When a neutral iridium vacancy defect (site 3 of 3) in PtIrSi$_{2}$ [Cm] (32-atom cell, from the pure elements) is calculated with GGA-PBE (remark: doubtful: it includes the strain energy of another functional's geometry), the energy of formation is 2.4 eV.
We ran SevenNet-0 (machine-learned potential) on a neutral F interstitial in In3GaO6 [R3] (40-atom cell, from the pure elements) and found that its energy of formation is -0.1 eV.
We ran GGA-PBEsol on a neutral K-on-Na antisite in KNaI2 [R-3m] (28-atom cell, from the pure elements) and found that its energy of formation is -0.4 eV.
We ran r²SCAN on a neutral indium vacancy defect in In$_{2}$Ni [Fm$\bar{3}$m] (24-atom cell, Ni-rich) and found that its energy of formation is 1.8 eV.